DFT results

At the PBEsol + Kubo-Greenwood level, amorphous solid Ir36Ta24N40 (melt-and-quench structure, atoms held fixed) (remark: the same calculation in r2SCAN missed its lab check on glasses; the true value may be far higher, owing to localization; some light atoms bonded to each other; its elements have begun to separate, so it may depend on the cell's size; not fully relaxed; a learned potential made the glass) shows a residual resistivity of 346 micro-ohm cm.

At the HISS level, a Si substitutional on Hf complexed with an O vacancy (SiHf–VO) in ordered Hf0.5Zr0.5O2 [Pc, #7] (O site, CN = 2 Hf + 1 Zr, ⟨d⟩ = 2.11 Å, M = 0 μB (q = 0) and 1 μB (q = -1), metastable geometry for q = -1) (remark: it has rearranged away from the named sites; such values missed their lab check) shows an E_rel (q = 0, from the q = -1 geometry) of 0.97 eV, a Huang-Rhys parameter for charge state 0, from the relaxed geometry of charge state -1 of 20, an effective phonon energy ħΩ in charge state 0, along the 0/-1 configuration coordinate of 41 meV, an E_rel (q = -1, from the q = 0 geometry) of 0.91 eV, a Huang-Rhys parameter for charge state -1, from the relaxed geometry of charge state 0 of 19 and an effective phonon energy ħΩ in charge state -1, along the 0/-1 configuration coordinate of 41 meV.